* SnPt2S4Se2 in P3m1: optB88-vdW (remark: doubtful: it includes the strain energy of another functional's geometry) ΔEf -0.4 eV atom⁻¹
* Cs2KMoF6 in Fm-3m: DFT (LDA) (remark: doubtful: it includes the strain energy of another functional's geometry) ΔEf -2.8 eV atom⁻¹
* SiGeBi2Se6 in P31m: HSE06+D3(BJ) ΔEf -0.4 eV atom⁻¹
* KBaTa2O6 in Fm-3m: DFT (LDA) (remark: doubtful: it includes the strain energy of another functional's geometry) ΔEf -3.2 eV atom⁻¹
* ZrTi3N4 in I4/mmm: PET-MAD-S 1.6 (machine-learned potential) ΔEf -1.9 eV atom⁻¹
* Rb3K3OSe2 in Fmm2: DFT-HSE06 ΔEf -1.0 eV atom⁻¹
* RuRh4Al5 in P4/m: LAK (remark: doubtful: it includes the strain energy of another functional's geometry) ΔEf -1.1 eV atom⁻¹
* RbLiCd3O4 in Cm: revTPSS (remark: doubtful: it includes the strain energy of another functional's geometry) ΔEf -1.2 eV atom⁻¹
* BaCaAu4Si4 in Cmmm: DFT (LDA) (remark: doubtful: it includes the strain energy of another functional's geometry) ΔEf -0.5 eV atom⁻¹
* MnCdCl2 in C2/m: DFT-r2SCAN ΔEf -1.0 eV atom⁻¹
* AgPtNiZn in I-4m2: DFT (LDA) (remark: doubtful: it includes the strain energy of another functional's geometry) ΔEf -0.1 eV atom⁻¹
* La2B2O4SeS in Cm: DFT-PBEsol ΔEf -2.6 eV atom⁻¹
* WO2 (tungsten(IV) oxide) in I4/mmm: BEEF-vdW ΔEf -1.3 eV atom⁻¹; vs observed: WO2 (P21/c): formation enthalpy -570 kJ/mol (298 K)
* Ti6Si2As in P-62m: DFT-PBEsol ΔEf -0.8 eV atom⁻¹
* CrAu5 in Pmmm: PET-OMat-S (machine-learned potential) ΔEf 0.0 eV atom⁻¹
* KNaTl2Br4 in P2/m: DFT-PBEsol ΔEf -1.3 eV atom⁻¹
* LuAg2GaS4 in I-4: r2SCAN+D3(BJ)-ATM ΔEf -1.0 eV atom⁻¹
* SrInGaSnO6 in R3: SOGGA (remark: doubtful: it includes the strain energy of another functional's geometry) ΔEf -2.0 eV atom⁻¹
* HfPt6Si4 in P-6m2: optB88-vdW ΔEf -0.7 eV atom⁻¹
* RuIrNi2Al4 in Pmm2: AM05 ΔEf -0.7 eV atom⁻¹
* Cs2ZnCl4 (caesium tetrachlorozincate) in I4/mmm: PBEsol+D3(BJ) ΔEf -1.8 eV atom⁻¹; vs observed: Cs2ZnCl4 (Pnma): formation enthalpy -1340.5 kJ/mol (298.2 K, solution calorimetry)
* FeZn5 in R32: DFT-HSE06 (remark: not the ground state) ΔEf 0.0 eV atom⁻¹
* NaLiGa2Te4 in I-4: DFT (LDA) ΔEf -0.5 eV atom⁻¹
* IrCu7 in P4/mmm: r2SCAN+SOC ΔEf 0.1 eV atom⁻¹